Task: estimate the ωB97M-V/SMD//B3LYP-D4 result for the reaction Si(SiH₃)₂(OH)-SiH₃ + F⁻ (Si-Si cleavage, aqueous, Si cluster model) (3 further explicit waters, etchant at 1 mol/L, an alternative to the lowest path found, associative path) (remark: this method missed its lab check; rough, as a constrained structure stands in for a saddle).
Answer: free energy of activation ΔG_act (25 °C, max. rise from reactants or any prior minimum) 75.3 kJ/mol

Task: estimate the RPBE on rescaled r²SCAN geometries result for F at a vacancy trap site in cubic rhodium (Rh) (Fm3̄m) (F next to 9 Rh) (remark: not checked against measurements).
Answer: E_b of interstitial F to the vacancy (no ZPE, E_b > 0 for attraction) 3.19 eV and E_b(F–vacancy) for interstitial F (positive = bound, incl. r²SCAN ZPE) 3.25 eV

Q: What does DD-r²SCAN give for a K_{Ga} center in gallium nitride (GaN) (net spin 2 μB at charge 0 and 1 μB at charge -1) (remark: the spin is unsure; such values missed their lab check)?
A: The lattice relaxation energy in charge state 0, starting from the relaxed structure of charge state -1 is 0.65 eV, the S (q = 0, from the q = -1 geometry) is 18, the accepting-mode phonon energy ħΩ for charge state 0, along the 0/-1 configuration coordinate is 30 meV, the lattice relaxation energy in charge state -1, starting from the relaxed structure of charge state 0 is 0.69 eV, the S (q = -1, from the q = 0 geometry) is 18 and the accepting-mode phonon energy ħΩ for charge state -1, along the 0/-1 configuration coordinate is 33 meV.

Q: What does ωB97M-V//ωB97X-D3(BJ) give for the loss of NCO from SeCl(NCO) to give SeCl in the gas phase (remark: not checked against measurements)?
A: The bond dissociation energy at 0 K is 2.43 eV.

Task: estimate the r2SCAN result for Hf₀.₅Zr₀.₅O₂ in the tetragonal P42/nmc structure with Ca replacing 3.12% of the cations, charge-balanced by vacancies on 1.56% of the O sites (clamped to the polar phase's (001) plane at 0% biaxial strain, in its own lowest orientation, one quasi-random Zr16Hf15CaO63 cell) (remark: not checked against measurements).
Answer: mean optical dielectric constant 4.83

Q: What does r2SCAN give for an In atom (bonded to 4 O; 3.33 Å from the defect) at an O vacancy holding two H (charge +2; as one H on metal and a hydroxyl; the missing O was bonded to 2 In and 2 Zn; nearest metals Zn at 2.0 Å, In at 2.1 Å, In at 2.6 Å, Zn at 3.0 Å and Zn at 3.0 Å) in amorphous indium-zinc oxide (1:2 In:Zn) (remark: such values missed their lab check, which had only other elements; a learned potential made the glass)?
A: The indium-115 quadrupolar coupling C_Q is -143 MHz and the EFG tensor asymmetry is 0.79.

Task: estimate the HSE06 (partly with r²SCAN force constants) + T-matrix and Boltzmann transport result for an Asᵢ center in 3C-silicon carbide (charge +5, no free-carrier scattering, 1e20 defects/cm³, 300 K, relaxation-time approximation) (remark: the same calculation in r2SCAN missed its lab check on dopants that give free carriers; the defect's scattering is probably a little low; may not be converged in the phonon mesh).
Answer: phonon frequency at 50% cumulative lattice thermal conductivity 1.9 THz and phonon mean free path Λ corresponding to a normalized cumulative thermal conductivity of 50% 3000 nm

Q: What does r²SCAN on r²SCAN+rVV10 geometries give for the reaction P=O + HF → P(F)-OH of one molecule with one P=O bond in borophosphosilicate glass with three B and two P to 14 Si (modelled as Si28B6P4O75) (at the bond with the lowest transition state found) (remark: barely checked against measurements; the glass is a bond-switching model; probably about 0.2 eV too low, to judge by coupled cluster on molecules)?
A: The reaction barrier measured from the molecule's most stable state beside the bond is 0.53 eV.

Q: What does PBEsol give for randomly distributed substitutional P on Si sites in tetragonal tungsten disilicide (WSi₂) (I4/mmm) (5.8 per 100 lattice sites, or 9% of the Si sites)?
A: The density of states at the Fermi level is 0.18 states/(eV atom).

Q: What does LAK ΔSCF on r²SCAN geometries give for an O atom (bonded to 4 Hf at 2.12 to 2.25 Å; 4.4 Å into the monoclinic HfO2(010) from the electrode's outer plane) in a stack of monoclinic HfO2(010) between W(110) electrodes with 5.6 more O per nm² (remark: atoms' shifts narrowly missed their lab check; one small model of the interface; the oxide's binding energies are probably too high)?
A: The O 1s CEBE (zero at E_F, scale calibrated to one measured line) is 531.38 eV.

Q: What does HSE06-D3(BJ)//r²SCAN+rVV10 give for the reaction SiCl2(g) + Cl* → SiCl3* (insertion in a surface bond) at a surface Ge atom next to Si on Si(001)-2x1:Cl (2.36 nm² cell) (remark: not checked against measurements)?
A: The forward reaction barrier from the adsorbed state is 0.22 eV, the saddle-point energy relative to the separated reactants is -0.19 eV, the activation energy of the reverse reaction is 1.91 eV and the max(E_j − E_i) over all states i and later states j of the reaction path is 0.22 eV.

Task: estimate the optB88-vdW//r²SCAN+rVV10 result for the reaction Hf(NEtMe)4 → Hf(NEtMe)3* + NEtMe* (Hf(NEtMe)4 = tetrakis(ethylmethylamido)hafnium) at a full inhibitor layer of ethanol (bound by EtOH → C2H5O* + ½ H2; 6.7 per nm²), less one molecule per cell, on pristine W(110) (1.48 nm² cell) (remark: not checked against measurements; a product has no bond to the surface, and might desorb; the reference layer relaxed to a lower form).
Answer: reaction energy before product desorption, relative to the separated reactants 1.41 eV

Task: estimate the r²SCAN+rVV10 result for WCl5 adsorbed on a full inhibitor layer of acetylacetone (enol) (bound by Hacac → C5H7O2* + ½ H2; 3.4 per nm²) on bare TiN(100) (1.78 nm² cell) (remark: the adsorbed precursor is ionized, so this holds only at about one per cell).
Answer: minimum Cl(molecule)–H(inhibitor) distance 2.63 angstrom, W height of the precursor above the pristine layer's top heavy atom 3.2 angstrom and sum of the Bader net atomic charges over the adsorbed molecule -0.81 e

Q: What does scalar-relativistic Hartree-Fock give for a two-atom system of uncharged Sr and Hf in free space (lowest electronic state found, relative to the separate atoms) (remark: not checked against measurements; lacks spin-orbit coupling, which matters here)?
A: The pair potential V(r) at r = 1.8 Å is 12.08 eV, the pair potential V(r) at r = 2 Å is 6.518 eV, the pair potential V(r) at r = 2.2 Å is 3.749 eV, the pair potential V(r) at r = 2.4 Å is 2.139 eV, the pair potential V(r) at r = 2.6 Å is 1.115 eV and the pair potential V(r) at r = 2.8 Å is 0.490 eV.

Q: What does rev-vdW-DF2 on r²SCAN+rVV10 geometries give for a single helium atom on a perfect, unsupported hexagonal SiO₂ double layer (remark: r2SCAN+rVV10 missed its lab check on the few such cases measured)?
A: The adsorption energy at the physisorption minimum (negative for binding) is -0.027 eV and the potential energy at the intrapore minimum (free-gas limit taken as zero) is -0.043 eV.

Q: What does r²SCAN+rVV10 give for bis(ethylcyclopentadienyl)ruthenium adsorbed on a full inhibitor layer of acetic acid (bound by AcOH + OH* → C2H3O2* + H2O; 4.1 per nm²), less one molecule per cell, on amorphous TiO2 with 4.1 OH per nm² (1.46 nm² cell) (remark: not checked against measurements; one patch of a glass that a learned potential made)?
A: The energy of molecular adsorption, with negative values meaning bound is -1.11 eV.

Task: estimate the r²SCAN+rVV10 result for Ru(EtCp)2 adsorbed on bare Cu2O(111) (coverage 0.81 per nm², intact) (remark: the surface is metastable, as it has a lower form).
Answer: q_ads (Bader, net) 0.05 e and vacuum energy level shift on adsorption -1.14 eV

Q: What does HSE06 give for a Cuᵢ center in alpha-quartz silica (net spin 1 μB at charge +2 and 0 μB at charge +1, in a metastable form at charge +1) (remark: such values missed their lab check)?
A: The lattice relaxation energy in charge state +2, starting from the relaxed structure of charge state +1 is 1.24 eV, the S (q = +2, from the q = +1 geometry) is 39, the accepting-mode phonon energy ħΩ for charge state +2, along the +2/+1 configuration coordinate is 25 meV, the lattice relaxation energy in charge state +1, starting from the relaxed structure of charge state +2 is 1.29 eV, the S (q = +1, from the q = +2 geometry) is 46 and the accepting-mode phonon energy ħΩ for charge state +1, along the +2/+1 configuration coordinate is 22 meV.

Q: What does ωB97M-V//ωB97X-D3(BJ) give for the splitting of a free NiFCl molecule into neutral NiCl and F fragments (remark: not checked against measurements; an electronic state is unsure)?
A: The bond dissociation energy at 0 K is 4.62 eV.

Q: What does B2GP-PLYP-D3(BJ)//ωB97X-D3(BJ) give for the TaH⁺ + H + 2e⁻ channel in electron ionization of gaseous TaH₂ (remark: not checked against measurements; a ground state's spin is unsure)?
A: The thermodynamic threshold energy at 0 K is 9.92 eV.

Task: estimate the transition-state theory on rev-vdW-DF2//r²SCAN+rVV10 result for (dimethylamino)dimethyl(octyl)silane adsorbed on a-Al₂O₃ slab with 7.2 surface OH per nm² (2.22 nm² cell) (remark: not checked against measurements; crowded by its periodic images; one patch of a glass that a learned potential made; the slab has a lower form).
Answer: Arrhenius activation energy of molecular desorption at 250 °C 1.35 eV, lg(k_des/s⁻¹), molecular desorption, T = 150 °C 6.5, lg(k_des/s⁻¹), molecular desorption, T = 250 °C 9.6, lg(k_des/s⁻¹), molecular desorption, T = 350 °C 11.7 and lg(k_des/s⁻¹), molecular desorption, T = 450 °C 13.2

Q: What does r²SCAN with semicore states give for a Zn atom (bonded to 4 O at 1.90 to 2.27 Å) in amorphous indium-zinc oxide (1:1 In:Zn) (defect-free, quenched sample 1) (remark: such values missed their lab check; a learned potential made the glass)?
A: The C_Q(⁶⁷Zn) is 33.4 MHz.

Task: estimate the transition-state theory on ωB97M-V//r²SCAN+rVV10 result for bis(ethylcyclopentadienyl)ruthenium adsorbed on a full inhibitor layer of HCOOH (bound by HCOOH + NH2* → CHO2* + NH3; 4.3 per nm²) on amorphous Si₃N₄, surface groups: 4.3 NH₂/nm² + 4.3 NH/nm² (1.16 nm² cell, gas at 10 Pa) (remark: not checked against measurements; one patch of a glass that a learned potential made; the slab has a lower form; with estimated vibrations).
Answer: log10 θ_mol,eq (fractional, non-reactive) at 250 °C -3.3

Q: What does rev-vdW-DF2 give for MoH(ad) + H(ad) → Mo(ad) + H₂(ad) on Mo(111) (remark: this method missed its lab check; a lower minimum lies just before the saddle; only an estimate, as no saddle converged; the top lies below the separated reactants or products)?
A: The activation barrier with respect to the separately adsorbed reactants is 0.95 eV.

Task: estimate the PBEsol result for Ta on B's site in BN (F-43m) (charge +2) (remark: from a small supercell, whose images affect the defect strongly).
Answer: isotropic on-site force constant of Ta 51.5 eV/Å²

Q: What does r²SCAN+rVV10 give for HfO₂ in the polar orthorhombic Pca2_1 structure with La replacing 6.25% and Y replacing 6.25% of the cations, charge-balanced by vacancies on 3.12% of the O sites (stress-free, one quasi-random Hf28La2Y2O62 cell, uniform polarization reversal with the polar and spacer layers swapping roles)?
A: The transition-state cell volume normalised by the number of cation sites is 34.27 Å3 and the calculated VBM–CBM gap (at the transition state) is 4.21 eV.

Q: What does RPBE on rescaled r²SCAN geometries give for interstitial O in TiSi2 (Fddd) (most stable site, O taken from O2 gas) (remark: not checked against measurements)?
A: The energy of solution ΔE_sol (ZPE not included) is -0.53 eV and the energy of dissolution (r2SCAN ZPVE included) is -0.50 eV.

Q: What does harmonic transition-state theory on rev-vdW-DF2 give for the elementary step MoO(NH₂)Cl₃* → MoOCl₃* + NH₂* on the Mo/N termination of β-Mo₂N(001) (remark: this method missed its lab check on barriers)?
A: The base-10 logarithm of the forward reaction rate constant in s⁻¹ at 200 °C is 4.2, the base-10 logarithm of the forward reaction rate constant in s⁻¹ at 300 °C is 5.8, the base-10 logarithm of the forward reaction rate constant in s⁻¹ at 400 °C is 6.9 and the log10(k_rev/s⁻¹) at 300 °C, per site at unit coverages is 3.8.

Q: What does PBEsol + Landauer transport give for F at the Σ5 (310)[001] symmetric tilt grain boundary in fcc Cu (substituting for Cu, 2.47 solute atoms per nm²) (remark: the same calculation in r2SCAN missed its lab check on pure metals' clean boundaries)?
A: The excess specific resistance relative to the clean boundary is 0.225 fΩ m², the Sharvin-corrected specific resistance is 0.377 fΩ m², the ⟨R⟩, average electron reflection probability is 30.2 % and the conductance per area from the Landauer formula is 0.8006 ×10¹⁵ S/m².

Q: What does scalar-relativistic Hartree-Fock give for a two-atom system of uncharged Cr and Bi in free space (lowest electronic state found, relative to the separate atoms) (remark: not checked against measurements)?
A: The pair potential V(r) at r = 0.7 Å is 807.7 eV, the pair potential V(r) at r = 0.8 Å is 488.7 eV, the pair potential V(r) at r = 0.9 Å is 312.6 eV and the pair potential V(r) at r = 1 Å is 207.8 eV.

Task: estimate the ωB97M-V/SMD//B3LYP-D4 result for the intermediate in the aqueous cleavage of the Si-N bond of Si(NH2)3-N(CH3)2 (a cluster model of SiCN) by water (3 further explicit waters, in pure water, associative path; at this point: adduct).
Answer: Wiberg bond index of the Si–N bond to the leaving group 0.32, IAO charge on the central Si atom 1.72 e, q_IAO(leaving N) -0.47 e and Wiberg bond index (WBI) for the new Si-O bond 0.58

Q: What does r²SCAN ΔSCF give for an Al atom (bonded to 6 O at 1.86 to 2.12 Å; 3.4 Å into the amorphous Al2O3 from the electrode's outer plane) in a stack of amorphous Al₂O₃ layer contacted on both sides by Pt(111) (remark: atoms' shifts narrowly missed their lab check; one small model of the interface; the oxide's binding energies are probably too high)?
A: The Al 2p CEBE (zero at E_F, scale calibrated to one measured line) is 74.29 eV.